Simulation summary

Within Boltzmann equation in PET-MAD, on a structure that the potential relaxed and DFT didn't, with Li's mass set to 8, LiAgCdSnSe4 in I-4 (temperature: 300, mass of: Li, mass: 8.0) is found to have a proportion of lattice thermal conductivity due to intermode tunnelling at 300 K (Boltzmann transport, ML interatomic potential, modified mass for one element) of 5.21 %, a proportion of heat-carrying phonon scattering due to 4-phonon interactions at 300 K (Peierls-Boltzmann equation, machine-learning force field, one element assigned a different mass) of 25.6 %, a phonon mean free path at 50% cumulative lattice thermal conductivity at 300 K (BTE, machine-learning potential, one element's mass changed) of 53.8 nm, an a-axis phonon thermal conductivity κph at T = 300 K (Boltzmann transport, machine-learned force field, one element's mass artificially changed) of 1.49 W/(m·K), a κL along b at 300 K (BTE, MLIP, one element's mass modified) of 1.49 W/(m·K) and a c-axis κL at 300 K (MLIP, phonon BTE, one element's mass modified) of 1.28 W/(m·K). Within Boltzmann equation in PET-MAD, on a structure that the potential relaxed and DFT didn't, with Hf's mass set to 47.9, HfMo3O8 in #156 (temperature: 300, mass of: Hf, mass: 47.9) is found to have a proportion of lattice thermal conductivity due to intermode tunnelling at 300 K (Boltzmann transport, ML interatomic potential, modified mass for one element) of 1.93 %, a proportion of heat-carrying phonon scattering due to 4-phonon interactions at 300 K (Peierls-Boltzmann equation, machine-learning force field, one element assigned a different mass) of 2.5 %, a phonon mean free path at 50% cumulative lattice thermal conductivity at 300 K (BTE, machine-learning potential, one element's mass changed) of 65.5 nm, an a-axis phonon thermal conductivity κph at T = 300 K (Boltzmann transport, machine-learned force field, one element's mass artificially changed) of 16.05 W/(m·K), a κL along b at 300 K (BTE, MLIP, one element's mass modified) of 16.05 W/(m·K) and a c-axis κL at 300 K (MLIP, phonon BTE, one element's mass modified) of 10.72 W/(m·K). aluminum antimonate in #109 (temperature: 300, mass of: Sb, mass: 92.9) was studied in Boltzmann equation in PET-MAD, on a structure that the potential relaxed and DFT didn't, with Sb's mass set to 92.9, where its proportion of lattice thermal conductivity due to intermode tunnelling at 300 K (Boltzmann transport, ML interatomic potential, modified mass for one element) equals 1.97 %, its proportion of heat-carrying phonon scattering due to 4-phonon interactions at 300 K (Peierls-Boltzmann equation, machine-learning force field, one element assigned a different mass) equals 2.3 %, its phonon mean free path at 50% cumulative lattice thermal conductivity at 300 K (BTE, machine-learning potential, one element's mass changed) equals 58.9 nm, its a-axis phonon thermal conductivity κph at T = 300 K (Boltzmann transport, machine-learned force field, one element's mass artificially changed) equals 26.05 W/(m·K), its κL along b at 300 K (BTE, MLIP, one element's mass modified) equals 26.05 W/(m·K) and its c-axis κL at 300 K (MLIP, phonon BTE, one element's mass modified) equals 33.19 W/(m·K). Within Boltzmann equation in PET-MAD, on a structure that the potential relaxed and DFT didn't, with Cu's mass set to 16, copper aluminum oxide in #166 (temperature: 300, mass of: Cu, mass: 16.0) is found to have a proportion of lattice thermal conductivity due to intermode tunnelling at 300 K (Boltzmann transport, ML interatomic potential, modified mass for one element) of 0.30 %, a proportion of heat-carrying phonon scattering due to 4-phonon interactions at 300 K (Peierls-Boltzmann equation, machine-learning force field, one element assigned a different mass) of 8.6 %, a phonon mean free path at 50% cumulative lattice thermal conductivity at 300 K (BTE, machine-learning potential, one element's mass changed) of 60.6 nm, an a-axis phonon thermal conductivity κph at T = 300 K (Boltzmann transport, machine-learned force field, one element's mass artificially changed) of 54.52 W/(m·K), a κL along b at 300 K (BTE, MLIP, one element's mass modified) of 54.52 W/(m·K) and a c-axis κL at 300 K (MLIP, phonon BTE, one element's mass modified) of 75.61 W/(m·K). Within Boltzmann equation in PET-MAD, on a structure that the potential relaxed and DFT didn't, with K's mass set to 23, K4In4Ge12Si7 in #218 (temperature: 300, mass of: K, mass: 23.0) is found to have a proportion of lattice thermal conductivity due to intermode tunnelling at 300 K (Boltzmann transport, ML interatomic potential, modified mass for one element) of 13.48 %, a proportion of heat-carrying phonon scattering due to 4-phonon interactions at 300 K (Peierls-Boltzmann equation, machine-learning force field, one element assigned a different mass) of 9.7 %, a phonon mean free path at 50% cumulative lattice thermal conductivity at 300 K (BTE, machine-learning potential, one element's mass changed) of 65.7 nm, an a-axis phonon thermal conductivity κph at T = 300 K (Boltzmann transport, machine-learned force field, one element's mass artificially changed) of 1.61 W/(m·K), a κL along b at 300 K (BTE, MLIP, one element's mass modified) of 1.61 W/(m·K) and a c-axis κL at 300 K (MLIP, phonon BTE, one element's mass modified) of 1.61 W/(m·K). CdZnSi2P4 in I-4 (temperature: 300, mass of: Zn, mass: 9.0) was studied in Boltzmann equation in PET-MAD, on a structure that the potential relaxed and DFT didn't, with Zn's mass set to 9, where its proportion of lattice thermal conductivity due to intermode tunnelling at 300 K (Boltzmann transport, ML interatomic potential, modified mass for one element) equals 0.57 %, its proportion of heat-carrying phonon scattering due to 4-phonon interactions at 300 K (Peierls-Boltzmann equation, machine-learning force field, one element assigned a different mass) equals 7.4 %, its phonon mean free path at 50% cumulative lattice thermal conductivity at 300 K (BTE, machine-learning potential, one element's mass changed) equals 206.9 nm, its a-axis phonon thermal conductivity κph at T = 300 K (Boltzmann transport, machine-learned force field, one element's mass artificially changed) equals 16.54 W/(m·K), its κL along b at 300 K (BTE, MLIP, one element's mass modified) equals 16.54 W/(m·K) and its c-axis κL at 300 K (MLIP, phonon BTE, one element's mass modified) equals 15.22 W/(m·K). NbSbO5 in #9 (temperature: 300, mass of: Sb, mass: 92.9) was studied in Boltzmann equation in PET-MAD, on a structure that the potential relaxed and DFT didn't, with Sb's mass set to 92.9, where its proportion of lattice thermal conductivity due to intermode tunnelling at 300 K (Boltzmann transport, ML interatomic potential, modified mass for one element) equals 3.00 %, its proportion of heat-carrying phonon scattering due to 4-phonon interactions at 300 K (Peierls-Boltzmann equation, machine-learning force field, one element assigned a different mass) equals 3.0 %, its phonon mean free path at 50% cumulative lattice thermal conductivity at 300 K (BTE, machine-learning potential, one element's mass changed) equals 55.6 nm, its a-axis phonon thermal conductivity κph at T = 300 K (Boltzmann transport, machine-learned force field, one element's mass artificially changed) equals 9.68 W/(m·K), its κL along b at 300 K (BTE, MLIP, one element's mass modified) equals 12.53 W/(m·K) and its c-axis κL at 300 K (MLIP, phonon BTE, one element's mass modified) equals 14.97 W/(m·K). Within Boltzmann equation in PET-MAD, on a structure that the potential relaxed and DFT didn't, with Ga's mass set to 50.9, YGaO3 in #148 (temperature: 300, mass of: Ga, mass: 50.9) is found to have a proportion of lattice thermal conductivity due to intermode tunnelling at 300 K (Boltzmann transport, ML interatomic potential, modified mass for one element) of 10.47 %, a proportion of heat-carrying phonon scattering due to 4-phonon interactions at 300 K (Peierls-Boltzmann equation, machine-learning force field, one element assigned a different mass) of 4.3 %, a phonon mean free path at 50% cumulative lattice thermal conductivity at 300 K (BTE, machine-learning potential, one element's mass changed) of 34.4 nm, an a-axis phonon thermal conductivity κph at T = 300 K (Boltzmann transport, machine-learned force field, one element's mass artificially changed) of 5.82 W/(m·K), a κL along b at 300 K (BTE, MLIP, one element's mass modified) of 5.82 W/(m·K) and a c-axis κL at 300 K (MLIP, phonon BTE, one element's mass modified) of 5.62 W/(m·K).